amorphous Al2O3 with a surface fluorine density of 7.2 nm⁻², Hf atom (in Cl3Hf; bonded to 3 Cl, and to 2 F and O of the surface) of reacted HfCl4 (split into Cl3Hf (on F and O) and Cl (on Al)), coverage 0.90 per nm² / r²SCAN+rVV10 (remark: one small patch, and a learned potential made the glass; the surface is metastable, as it has a lower form; other products may be lower) / shortest Hf–Cl bond length 2.32 angstrom / d_max(Hf–Cl) 2.33 angstrom / minimum Hf–F bond distance to the substrate 2.20 angstrom / longest Hf–F bond length to the surface 2.26 angstrom / adsorbate–surface Hf–O bond length 2.24 angstrom / height above the topmost non-hydrogen atom of the adsorbate-free surface 0.4 angstrom
aqueous cleavage of the Si-O bond of Si(C2H5)(OH)2-OSiH3 (a cluster model of a low-k film or a silane's monolayer) by HF, 3 further explicit waters, etchant at 1 mol/L, associative path / ωB97M-V/C-PCM//B3LYP-D4 (remark: this method missed its lab check; in ωB97M-V/SMD it lies below a neighboring minimum, so is no barrier from that side) / free energy of TS1 (Si–F formation with H transfer) relative to the isolated reactants at 25 °C 73.2 kJ/mol / G(TS2) − G(separated reactants) for H transfer at 25 °C 55.0 kJ/mol / relative Gibbs energy of TS3 (Si-O scission, 25 °C, separated reactants = 0) 43.4 kJ/mol
InAs (F-43m) with S on 3.7% of the As sites (6.6×10²⁰ cm⁻³), periodic array of neutral dopants, at the undoped r2SCAN+rVV10 lattice, no spin-orbit coupling / HSE06 on r²SCAN geometries (remark: this method missed its lab check; the sampled k-points may miss some valleys) / absorption-edge upshift ΔE (undoped host + jellium, same electron concentration n) 1.487 eV / optical effective mass of the undoped host with the same number of electrons added in a jellium background 0.231 m_0 / intraband plasma frequency of the pure host at equal electron doping with a homogeneous neutralizing background 1.98 eV
F occupying the oxygen site in amorphous 3:1:1 In-Ga-Zn oxide, at an O site originally bonded to Zn at 1.91 Å, In at 2.02 Å, In at 2.03 Å, Fermi level at the conduction band minimum, against ½F2 and ½O2 / HSE06 hybrid DFT (remark: a learned potential made the glass; not checked against measurements; one site in one model) / defect formation energy E^f[X^q] for q = +1 -1.10 eV
gaseous GeH2(GeH3), name: (germyl)dihydridogermanium / binary-encounter-Bethe (BEB) theory on Hartree-Fock orbitals with an ωB97M-V threshold (remark: not checked against measurements) / total electron ionization cross section at 70 eV 9.14 Å² / total electron ionization cross section at 100 eV 8.34 Å² / total electron ionization cross section at 200 eV 6.02 Å² / total electron ionization cross section at 500 eV 3.28 Å² / total electron ionization cross section at 1000 eV 1.93 Å²
amorphous HfO2 with 6.7 OH per nm², reaction HfCl4 → HfCl3* + Cl* at a full inhibitor layer of trimethoxy(propyl)silane (bound by Si(nPr)(OMe)3 + H* → SiC5H13O2* + CH4O; 2.5 per nm²), 1.19 nm² cell, gas at 10 Pa / transition-state theory on HSE06-D3(BJ)//r²SCAN+rVV10 (remark: not checked against measurements; from a constrained structure, not a true saddle; in the adsorbed product the ligand only bridges to the surface; one patch of a glass that a learned potential made; the top may be a constrained point on the way into the layer; with estimated vibrations) / common logarithm of the rate coefficient for the reverse process (per second) at 250 °C 4.9
Ru(0001)-(2×2)-O surface (0.25 ML, hcp sites), reaction RuCp2 → Ru(C5H5)* + C5H5* (dissociative adsorption), 1.01 nm² cell / RPBE//r²SCAN+rVV10 (remark: r2SCAN+rVV10 missed its lab check on barriers; a higher saddle may lie on the way; the saddle covers only part of the step) / surface reaction barrier from the adsorbed reactant, E_act 1.78 eV / relative energy of the transition state (zero = separated reactants) 2.20 eV / reverse barrier 0.55 eV / energetic span of the reaction path (largest rise from any state to a later one) 2.20 eV
bare Cu(111) slab, surface Cu atom (bonded to 9 Cu, and to I of the adsorbate; level with the adsorbate-free surface's top heavy atom; one of 5 alike) beside intact adsorbed HfI4, coverage 1.14 per nm² / PBEsol ΔSCF on r²SCAN+rVV10 geometries (remark: its lab check passed, but had no case like this) / Cu 2p3/2 BE (vs. E_F, one-point calibration to experiment) 932.67 eV / copper 2p3/2 core-electron binding energy shift (ΔCEBE) from the same level in the substrate -0.14 eV